Cr dissolved in orthorhombic Mo2C (space group Pbcn) (rich limits from the elemental reference phases or the onset of spontaneous vacancy formation, neglecting secondary compound phases) was studied in DFT-r2SCAN (remark: this method missed its lab check), where its Mo-rich equilibrium activation enthalpy of diffusion via V_Mo, with its most stable site as the zero of energy equals 4.98 eV and its equilibrium Ea for Mo-vacancy-assisted diffusion from the ground-state site, C-rich equals 4.73 eV.